Computed values

* monoclinic Au3Pd9La6Si2Sb10 (P2, No. 3), far pair: DFT-PBEsol (remark: doubtful: the reference from which the result counts may be unsound) pair interaction energy (negative = attractive) -0.224 eV
* triclinic Ta9As2Te16 (P1, No. 1), far pair: rev-vdW-DF2 (remark: doubtful: it includes the strain energy of another functional's geometry) pair interaction energy (negative = attractive) 0.072 eV
* monoclinic Sn2Zn2Cu4CSe7 (Cm, No. 8), far pair: WC (remark: doubtful: it includes the strain energy of another functional's geometry) pair interaction energy (negative = attractive) -0.127 eV
* Hg7ZnAsTe7 (Cm), far pair: GAM (remark: doubtful: it includes the strain energy of another functional's geometry) pair interaction energy (negative = attractive) 0.047 eV
* triclinic InNiLa3SbS6 (P1, No. 1), close pair: SOGGA (remark: not the ground state; doubtful: it includes the strain energy of another functional's geometry) pair interaction energy (negative = attractive) -2.475 eV
* W3As5Br (Cm), far pair: hybrid DFT (HSE06) (remark: doubtful: it includes the strain energy of another functional's geometry) pair interaction energy (negative = attractive) -0.451 eV
* monoclinic W8PbTa7 (C2/m, No. 12), close pair: EAM (force field) pair interaction energy (negative = attractive) -1.547 eV
* triclinic Ag3ScAs2O7N (P1, No. 1), middle pair: optPBE-vdW (remark: doubtful: it includes the strain energy of another functional's geometry) pair interaction energy (negative = attractive) -0.586 eV
* Mg3Zn18S9P2Te10 (Cm), far pair: hybrid DFT (HSE06) (remark: doubtful: it includes the strain energy of another functional's geometry) pair interaction energy (negative = attractive) -0.134 eV
* monoclinic Sn2Sr4PO7 (Cm, No. 8), middle pair: DFT (r2SCAN) pair interaction energy (negative = attractive) -4.090 eV
* monoclinic Zn6Cd5MgS9Se3 (Cm, No. 8), close pair: DFT (r2SCAN) pair interaction energy (negative = attractive) 0.019 eV
* orthorhombic Al5GaGeBN8 (Fmm2, No. 42), far pair: DFT (r2SCAN) (remark: doubtful) pair interaction energy (negative = attractive) -0.974 eV
* monoclinic Re2Hf13Te10 (C2/m, No. 12), middle pair: TM (remark: doubtful: it includes the strain energy of another functional's geometry) pair interaction energy (negative = attractive) 0.259 eV
* Sc2PdPt8Bi (Cm), close pair: hybrid DFT (HSE06) (remark: doubtful: it includes the strain energy of another functional's geometry) pair interaction energy (negative = attractive) -0.295 eV
* CdAg5Al10 (Imm2), middle pair: DFT (LDA) (remark: doubtful: it includes the strain energy of another functional's geometry) pair interaction energy (negative = attractive) -0.027 eV
* Ti8MoSi3C3 (Cm), middle pair: optPBE-vdW (remark: doubtful: it includes the strain energy of another functional's geometry) pair interaction energy (negative = attractive) -0.028 eV
* Ti7BiGa4N4 (P-3m1), far pair: hybrid DFT (HSE06) (remark: doubtful: it includes the strain energy of another functional's geometry) pair interaction energy (negative = attractive) 0.052 eV
* monoclinic AuY7O12 (C2/c, No. 15), far pair: PET-OMat-S (machine-learned potential) pair interaction energy (negative = attractive) 0.014 eV
* orthorhombic Pb2Co25 (Immm, No. 71), close pair: PET-OMat-S (machine-learned potential) pair interaction energy (negative = attractive) 0.450 eV
* monoclinic Al8Nb (C2/m, No. 12), middle pair: DFT (r2SCAN) (remark: doubtful: the cell, or its vacuum, may be too small for this result) pair interaction energy (negative = attractive) 0.002 eV
* monoclinic Au2SiSb5Se6 (Cm, No. 8), far pair: DFT-PBEsol (remark: doubtful: the reference from which the result counts may be unsound) pair interaction energy (negative = attractive) 0.202 eV
* monoclinic BGe5N8 (Cc, No. 9), middle pair: PBEsol+D3 (remark: doubtful: it includes the strain energy of another functional's geometry) pair interaction energy (negative = attractive) -0.697 eV
* monoclinic GaInSc4ON5 (Cm, No. 8), far pair: DFT (r2SCAN) pair interaction energy (negative = attractive) 0.188 eV
* triclinic AlGa6TiAs8 (P1, No. 1), middle pair: DFT (r2SCAN) (remark: doubtful: the reference from which the result counts may be unsound) pair interaction energy (negative = attractive) -0.237 eV